Simulation summary

Formula, Space group, System, Method, Result
hcp Ba, P63/mmc, -, TM, density of states within about 0.2 eV of the Fermi energy 1.615 states/eV per atom; average electron speed at the Fermi level 2.670 10⁵ m/s
orthorhombic Pt₃Sb₂, #72, -, HSE03, density of states within about 0.2 eV of the Fermi energy 0.267 states/eV per atom
tetragonal Ta₃B₂, #127, "(101) face, film 4.3 angstroms in thickness", HSE12s, density of states within about 0.2 eV of the Fermi energy 0.522 states/eV per atom
hexagonal TaMoSi, #189, -, hybrid DFT (HSE06), density of states within about 0.2 eV of the Fermi energy 0.243 states/eV per atom